Computed values

formula & space group & theory & remark & ΔH_mix relative to Fe₂As (P4/nmm) and Fe₂Sb (P4/nmm) [meV atom⁻¹] \\
\hline
tetragonal Fe₈SbAs₃ & I4mm, no. 107 & r2SCAN+rVV10 & doubtful: it includes the strain energy of another functional's geometry & 24.77 \\